DFT results

Formula; Symmetry; Case; Theory; Result
Ag2SiTe2Se; Cmc21; -; r²SCAN+rVV10; "ρ 5.74 g/cc; energy relative to competing phases 69 meV per atom; atomisation energy per atom 3.26 eV per atom"
PtAg2H2; Cmcm, orthorhombic; -; r²SCAN+D4; formation energy 0.00 eV per atom
Sc3P2S; Immm; -; r²SCAN; total magnetic moment per atom 0.00 Bohr magnetons per atom
Ca2V2O7 (calcium pyrovanadate); P-1, triclinic; -; r²SCAN+U; bulk elastic modulus 48 GPa
Ca4Ta2O9; P-3c1, trigonal; (0001)-oriented surface; r²SCAN; valence band maximum below the vacuum level 3.97 eV
FeSe2; Pa-3; (100) surface, no spin; r²SCAN; γ_surf 0.93 J/m²
In6Sn5; I4/mmm, tetragonal; -; PBEsol; "modulus of elasticity in shear 9 GPa; Young's modulus of elasticity 27 GPa"
KMnHTe; Cmcm; -; r²SCAN+rVV10; computed energy gap 1.49 eV